First-principles data

Compound & Symmetry & Case & Method & Result & observed \\
\hline
chalcopyrite ZnSiAs2 & I-42d & (110)-plane biaxial strain: -3.6% & HSE06 & calculated band-gap energy 1.28 eV & unstrained ZnSiAs2 (chalcopyrite, I-42d): band gap 1.7 eV (298 K) \\
Hf5MoCo4 & P4/mmm & [100], [001] shear strain component = +1.5% & PBEsol & net magnetization 0.14 μB per atom & - \\
Nb5Ni & Cmmm & - & SOGGA & calculated band-gap energy 0.00 eV & - \\
D022 Pd3In & - & - & vdW-DF & DOS within ~0.2 eV of EF 0.386 states/eV per atom; mean carrier speed at the Fermi energy 6.665 10⁵ m/s & - \\